DFT results

With RPBE//rev-vdW-DF2, we obtain for MoCl₅ on O/Mo(110) at an O precoverage of 10.7 atoms/nm² (lateral cell area: 1.12 nm²) (remark: the same calculation in rev-vdW-DF2 missed its lab check on clean surfaces; the layer rearranges into a higher form than its reference, and a lower one may exist; it may split as it lands; the layer has a lower arrangement that the search missed) an adsorption energy (negative if bound) of -0.34 eV.